Task: estimate the PBE result for ZrTi3N4 (Cmmm) (+3% uniaxial strain along [100]).
Answer: D(E) averaged from about 0.4 eV below to about 0.4 eV above EF 0.416 states/eV per atom, strain energy per atom 10.87 meV/atom and uniaxial stress (tension positive) 11.16 GPa

Q: What does LAK give for HfZrSi4 (Pmma)?
A: The D(E) averaged from about 0.4 eV below to about 0.4 eV above EF is 0.221 states/eV per atom.

Q: What does RPBE give for HfZr3Se8 (C2/m)?
A: The D(E) averaged from about 0.4 eV below to about 0.4 eV above EF is 0.324 states/eV per atom.

Task: estimate the PBEsol result for ScNi6C2Te2 (Pm).
Answer: D(E) averaged from about 0.4 eV below to about 0.4 eV above EF 0.559 states/eV per atom

Task: estimate the PBE result for W2MoO9 (P4/mmm).
Answer: D(E) averaged from about 0.4 eV below to about 0.4 eV above EF 0.108 states/eV per atom

Task: estimate the PBEsol result for LiNbS2 (P-6m2) (-1.5% biaxial strain parallel to (0001), zero out-of-plane strain).
Answer: D(E) averaged from about 0.4 eV below to about 0.4 eV above EF 0.323 states/eV per atom, strain energy per atom 4.955 meV/atom and half-trace of the in-plane stress tensor (compression negative) -3.233 GPa

Q: What does TPSS give for Mg14AgSb (P-6m2) (-2% uniaxial strain along [0001])?
A: The D(E) averaged from about 0.4 eV below to about 0.4 eV above EF is 0.391 states/eV per atom.

Q: What does GFN1-xTB (tight binding) give for Ge3Si2C (Cm) (+4.5% shear strain between [001] and [010]) (remark: doubtful: the cells may differ in a second way, such as a distortion that only some of them made, so their differences needn't come from the stated change)?
A: The D(E) averaged from about 0.4 eV below to about 0.4 eV above EF is 0.111 states/eV per atom and the strain energy per atom is 2.764 meV/atom.

Task: estimate the rev-vdW-DF2 result for Ga3B3N4As2 (P3m1).
Answer: D(E) averaged from about 0.4 eV below to about 0.4 eV above EF 0.269 states/eV per atom

Q: What does optB88-vdW give for MgCuW2O8 (P2)?
A: The D(E) averaged from about 0.4 eV below to about 0.4 eV above EF is 0.229 states/eV per atom, the electron spin polarization in an energy window around EF is -71.29 % and the largest local magnetic moment (spin contribution) is 0.585 Bohr magnetons.

Task: estimate the PBE+D3 result for In5GaAsBi5 (Pmm2) (remark: doubtful: the average over energy may be far from the value at the Fermi level itself, and can even change the other way).
Answer: D(E) averaged from about 0.4 eV below to about 0.4 eV above EF 0.334 states/eV per atom

Task: estimate the PBEsol result for FeSb (P63/mmc) (remark: doubtful).
Answer: D(E) averaged from about 0.4 eV below to about 0.4 eV above EF 1.293 states/eV per atom

Task: estimate the PBE result for HfZr2N3 (Cmmm).
Answer: D(E) averaged from about 0.4 eV below to about 0.4 eV above EF 0.308 states/eV per atom

Q: What does PBEsol give for L10 NiAu (treated as non-magnetic) (remark: doubtful)?
A: The D(E) averaged from about 0.4 eV below to about 0.4 eV above EF is 1.143 states/eV per atom.

Q: What does PBE give for Ru3AgS3 (P63/m)?
A: The D(E) averaged from about 0.4 eV below to about 0.4 eV above EF is 0.774 states/eV per atom.

Task: estimate the vdW-DF-cx result for HfNbSn2S8 (Cm).
Answer: D(E) averaged from about 0.4 eV below to about 0.4 eV above EF 0.226 states/eV per atom